First-principles data

clean α-quartz SiO2(0001) closed with siloxane bridges, one impact of a neutral 50 eV Ar atom, incident along the normal, aimed at a point 0.1 Å from the highest Si atom, on a line that passes 1.57 Å from O at the top and 1.51 Å from O 0.1 Å below the top, slab at 0 K
functional: r2SCAN+rVV10 on r2SCAN geometries
remark: not checked against measurements; one trajectory, not a mean
E_final − E_initial (relaxed slab + outgoing species at rest vs. untouched slab + free projectile): 4.02 eV

amorphous In-Ga-Zn oxide (In:Ga:Zn = 1:3:2), O atom (bonded to 2 Ga and 1 Zn; 3.42 Å from the defect) at an O vacancy with one H 2.2 Å away (charge -1; as H on metal; the missing O was bonded to 3 Ga; the metals nearest to the vacant site are Ga at 1.6 Å, Ga at 1.6 Å, Ga at 2.5 Å, Ga at 3.2 Å and Ga at 3.3 Å)
functional: HSE06 on r2SCAN geometries
remark: such values missed their lab check; a learned potential made the glass; metals trap two of the electrons, and in HSE06 such forms are almost never as stable as charge +1
C_Q (e²qQ/h) of ¹⁷O: 4.00 MHz

[Sc(HSO4)(H2O)6]2+ cation in aqueous media, capped octahedral, singlet, ligand bound by 1 sulfuryl O, protonated at sulfuryl O; ligand, in any protonation state: sulfate
functional: ωB97M-V/SMD//B3LYP-D4 with 12 explicit outer waters
total outer-water charge (IAO): 0.82 e

Si–H bond oxidation in SiH2(OH)-H by aqueous HO2⁻, 3 more waters included explicitly, 1 mol dm⁻³ etchant, oxidation proceeds stepwise
functional: DLPNO-CCSD(T)/CBS//B3LYP-D4 plus ωB97M-V/SMD solvation
remark: this method missed its lab check
Gibbs free energy of association of the separated reactants into the reactant complex at 25 °C: -8.3 kJ mol⁻¹
ΔG of TS1 for Si-O bond formation at 25 °C with respect to the separate reactants: 23.3 kJ mol⁻¹
Gibbs free energy change for forming the intermediate adduct from the separated reactants at 25 °C: -5.5 kJ mol⁻¹
Gibbs free energy of TS2 (H–O formation, Si–H and O–O cleavage, H transfer) relative to the separated reactants at 25 °C: 43.0 kJ mol⁻¹
relative Gibbs energy of the post-reaction complex (25 °C, separated reactants as zero): -454.6 kJ mol⁻¹

amorphous indium-zinc oxide (1:1 In:Zn), O atom (neighbours Zn at 2.05 Å (which has 4 O), In at 2.11 Å (4 O), Zn at 2.14 Å (5 O), Zn at 2.14 Å (5 O); 2.36 Å from the defect) at an O vacancy with one H 4.6 Å away (charge -1; as H on metal; the missing O was bonded to 3 In and 1 Zn; the metals nearest to the vacant site are In at 1.7 Å, In at 2.3 Å, In at 2.5 Å, In at 2.5 Å and Zn at 3.5 Å)
functional: r²SCAN
remark: not checked against measurements; a learned potential made the glass; it may ionize in a larger cell; metals trap two of the electrons, and in HSE06 such forms are almost never as stable as charge +1; without the cell's charged background, about 0.2 eV higher per unit of positive charge; with the core hole its sign may differ
initial-state ΔBE(O 1s) vs. the O mean in the defect-free film: -1.04 eV
O 1s BE shift (initial state only, same atom, defective minus pristine): -0.98 eV

solid La(C12H22NO2)3 (C12H22NO2 has SMILES CCC(C=C([O-])C(C)(C)C)=NCCOC), molecular crystal, SG P-1, 2 f.u./primitive cell, hypothetical packing modeled on the Nd analog
functional: r2SCAN+rVV10//rev-vdW-DF2
remark: the same calculation in rev-vdW-DF2 missed its lab check on differences between like compounds
static sublimation energy without vibrational contributions: 192.8 kJ mol⁻¹
latent heat of sublimation at 298 K, estimated by subtracting 2RT from the static energy: 187.9 kJ mol⁻¹

the reaction Cu(Me-amd)* → Cu* + Me-amd* on Al-terminated θ-CuAl2(001) precovered with 6.8 CH3 per nm², 1.46 nm² cell, Me-amd: N,N'-dimethylacetamidinate
functional: harmonic transition-state theory on r2SCAN+rVV10//rev-vdW-DF2
remark: the same calculation in rev-vdW-DF2 missed its lab check on clean surfaces' barriers; the surface itself rearranges; the layer rearranges into a higher form than its reference, and a lower one may exist; the saddle has no imaginary mode on a rigid slab; may be too fast, as any rise to the separated fragments isn't counted
log10 of the forward rate constant in s⁻¹ at 200 °C: 7.5
log10 of the forward rate constant in s⁻¹ at 300 °C: 8.3
log10 of the forward rate constant in s⁻¹ at 400 °C: 8.8

Zr at the coincidence interface of Cu(111) with Ti(0001), one solute atom per 0.66 nm², matched at 4:3 surface cells, rotated by 30°, Ti strained by -0.6% and -0.6%
functional: GGA-PBEsol
remark: the same calculation in r2SCAN missed its lab check; an idealized interface, with no sites tried inside the Ti; the conductor would break within itself first
effect of solute on work of separation, per solute atom, Rice-Wang (positive = cohesion-enhancing, negative = embrittling), Ti-side fracture surface carrying the solute: 0.49 eV

strontium and zirconium co-doped zinc blende GaN, 4.17 at.% Sr and 4.17 at.% Zr on the cation sublattice, zero pressure, one Ga44Sr2Zr2N48 SQS
functional: GGA-PBEsol
remark: not checked against measurements
energy relative to the wurtzite phase: 34.0 meV per formula unit

amorphous indium-gallium oxide (1:5 In:Ga), O atom (bonded to 1 In and 2 Ga at 1.82 to 2.15 Å), quenched, defect-free, sample ID 4
functional: r²SCAN
remark: such values missed their lab check; a learned potential made the glass
C_Q (e²qQ/h) of ¹⁷O: 6.10 MHz
asymmetry parameter η of the electric field gradient tensor: 0.31

an uncharged 180° domain wall in an NbOI2-type monolayer of NbOClBr (Cl above, Br below), started within a pair of chains, two walls per 2 cells
functional: LDA
remark: not checked against measurements; the wall may be at a saddle, and functionals differ widely
wall line energy γDW (negative values indicate a preference for stripes): 0.10 meV/Å
maximum polar displacement within a domain as a fraction of the single-domain value: 0.62

a-Al2O3/a-InGaZn4O7 stack, Sn on Zn's site with added H (charge +3; 6.2 Å into the amorphous InGaZn4O7 from the interface; nearest its centre are O at 1.4 Å, O at 1.7 Å and Zn at 2.0 Å) in a stack
functional: PBEsol on HSE06 geometries
remark: atoms' shifts narrowly missed their lab check; one small model of the interface; includes a wider rearrangement of the stack
initial-state O 1s binding energy shift due to the defect, for a single atom 4.2 Å from the defect centre: 0.63 eV
initial-state Zn 2p binding energy shift due to the defect, for a single atom 4.3 Å from the defect centre: 0.61 eV
initial-state O 1s binding energy shift due to the defect, for a single atom 4.3 Å from the defect centre: 0.96 eV
initial-state In 3d binding energy shift due to the defect, for a single atom 4.4 Å from the defect centre: 0.66 eV
initial-state Zn 2p binding energy shift due to the defect, for a single atom 4.7 Å from the defect centre: 0.63 eV

reaction Ru(tmm)(CO)3* → Ru(CH2C(CH)CH2)(CO)3* + H* on Al/Ru-terminated RuAl(110), tmm: trimethylenemethane
functional: optB88-vdW//rev-vdW-DF2
remark: the same calculation in rev-vdW-DF2 missed its lab check; a pose with a barely broken bond is lower
forward activation barrier from the adsorbed reactant: 0.40 eV

F-transfer step from adsorbed SiF3 to the Pt(111) surface, SiF3* → SiF2* + F*
functional: harmonic transition-state theory on optB88-vdW//rev-vdW-DF2
remark: the same calculation in rev-vdW-DF2 missed its lab check on barriers
log10 of the forward rate constant in s⁻¹ at 200 °C: -6.2
log10 of the forward rate constant in s⁻¹ at 300 °C: -2.9
log10 of the forward rate constant in s⁻¹ at 400 °C: -0.6
log10 of the reverse rate coefficient in s⁻¹ per surface site at 300 °C, for unit coverages of the reacting species: 10.7

amorphous gallium-zinc oxide (1:2 Ga:Zn), O atom (neighbours Ga at 1.83 Å (which has 4 O), Ga at 1.89 Å (4 O), Zn at 1.93 Å (4 O)), quenched, defect-free, sample ID 3
functional: LAK ΔSCF on r2SCAN geometries
remark: not checked against measurements; a learned potential made the glass
O 1s core-level binding energy shift relative to the O average in the defect-free film: -0.08 eV

c-elemental silicon, Te substitutional complexed with an Au substitutional, charge +1, spin 1, about C3v symmetry, nucleus: Si with 4 Si at 2.35 to 2.36 Å, 5.92 Å from the atom with the most spin, mean of 6 alike
functional: DD-PBE0 on HSE06 geometries
remark: the ground state is unsure
integrated spin magnetization in the atom's Voronoi volume: 0.034 electrons